{"compound": "ZnGaAlSe3Te", "space_group": "P1, #1", "system": "neutral Zn antisite on the Ga site (Zn(Ga)), 35 atoms per supercell, pure elements as reference", "method": "HSE06", "remark": "doubtful: it includes the strain energy of another functional's geometry", "ΔE_f [eV]": 1.2}